{"compound": "hexagonal Ti2CAs", "space_group": "P63/mmc", "method": "r2SCAN", "room-temperature resistivity [μΩ-cm]": 42.0}